low quartz (silica), P at the O position, spin-1/2 center with charge 0 and roughly C1 symmetry
functional: r2SCAN on HSE06 geometries
net spin magnetization summed over all O sites: 0.18 electrons
net spin magnetization summed over all P sites: 0.78 electrons
net spin magnetization summed over all Si sites: 0.04 electrons